He + Ga system (two neutral atoms in free space), lowest state identified, negative values mean the gallium end is negative by scalar-relativistic r2SCAN → dipole moment (0.7 Å apart) -3.13 D, dipole moment (0.8 Å apart) -3.14 D, dipole moment (0.9 Å apart) -3.04 D, dipole moment (1 Å apart) -2.89 D, dipole moment (1.1 Å apart) -2.69 D, dipole moment (1.2 Å apart) -2.47 D
Mo + Sb system (two neutral atoms in free space), lowest state identified, negative values mean the antimony end is negative by scalar-relativistic r2SCAN → dipole moment (0.35 Å apart) -1.92 D, dipole moment (0.4 Å apart) -1.55 D, dipole moment (0.45 Å apart) -2.54 D, dipole moment (0.5 Å apart) -4.02 D, dipole moment (0.6 Å apart) -0.27 D, dipole moment (0.7 Å apart) -0.27 D
gaseous W(SiCl2F)F5 by ωB97X-D3(BJ) → dipole moment 0.42 D
gaseous SnH2F, name: fluorodihydridotin by ωB97M-V without VV10//ωB97X-D3(BJ) → dipole moment 2.76 D
gaseous Si(NH2)3(OCH2CH3) by ωB97X-D3(BJ) → dipole moment 1.07 D
Sr + Ba system (two neutral atoms in free space), lowest state identified, negative values mean the barium end is negative by scalar-relativistic r2SCAN → dipole moment (3.75 Å apart) 0.54 D
an isolated pair of neutral Ca and Cd atoms, lowest electronic state found, positive if the Cd end is positive by scalar-relativistic r2SCAN → dipole moment (0.25 Å apart) 1.41 D, dipole moment (0.3 Å apart) -2.47 D, dipole moment (0.35 Å apart) -3.18 D, dipole moment (0.4 Å apart) -4.53 D, dipole moment (0.45 Å apart) -4.50 D, dipole moment (0.5 Å apart) -3.49 D
gaseous AlHMe2 by PBE0-D3(BJ) → dipole moment 0.67 D, HOMO energy -7.76 eV, calculated HOMO-LUMO gap 6.87 eV, zero-point energy 201.6 kJ/mol, standard entropy at 298 K 316 J/(mol K), harmonic wavenumber of the strongest infrared band 776 cm-1
gaseous [GaCl2(OMe)]2 by PBE0-D3(BJ) → dipole moment 0.01 D, HOMO energy -9.14 eV, calculated HOMO-LUMO gap 7.67 eV, zero-point energy 240.3 kJ/mol, standard entropy at 298 K 538 J/(mol K), harmonic wavenumber of the strongest infrared band 1069 cm-1
gaseous AlH2(Me-amd), Me-amd: N,N'-dimethylacetamidinate by PBE0-D3(BJ) → dipole moment 4.54 D, HOMO energy -6.38 eV, calculated HOMO-LUMO gap 5.97 eV, zero-point energy 382.1 kJ/mol, standard entropy at 298 K 404 J/(mol K)
gaseous RhF, name: rhodium monofluoride by ωB97M-V without VV10//ωB97X-D3(BJ) → dipole moment 5.05 D
gaseous SiI by PBE0-D3(BJ) → dipole moment 0.59 D, HOMO energy -5.28 eV, calculated HOMO-LUMO gap 2.04 eV, zero-point energy 2.2 kJ/mol, standard entropy at 298 K 253 J/(mol K), harmonic wavenumber of the strongest infrared band 361 cm-1
gaseous GaMeF2 by PBE0-D3(BJ) → dipole moment 3.67 D, HOMO energy -9.67 eV, calculated HOMO-LUMO gap 8.56 eV, zero-point energy 105.4 kJ/mol, standard entropy at 298 K 327 J/(mol K), harmonic wavenumber of the strongest infrared band 696 cm-1
gaseous ZnCl2(AsH3), name: (arsine)dichlorozinc by ωB97M-V without VV10//ωB97X-D3(BJ) → dipole moment 5.33 D
gaseous ScCl2(OMe), name: dichloro(methoxo)scandium by ωB97M-V without VV10//ωB97X-D3(BJ) → dipole moment 3.39 D
gaseous SiI(NMe2)2, name: bis(dimethylamido)iodosilicon by ωB97M-V without VV10//ωB97X-D3(BJ) → dipole moment 2.92 D